Calculated properties

formula	case	theory	remark	overall free-energy barrier ΔG‡ (25 °C, largest climb from the reactants or any earlier minimum) [kJ/mol]	log10 k (Eyring, per bond, k in s⁻¹, 25 °C, pure water)
aqueous cleavage of the Si-As bond of SiH2(OH)-AsH2 (a cluster model of arsenic-doped silicon) by water	direct pathway with no adduct intermediate, in pure water, 3 extra water molecules treated explicitly	r2SCAN-D4/SMD//B3LYP-D4	this method missed its lab check	72.1	0.2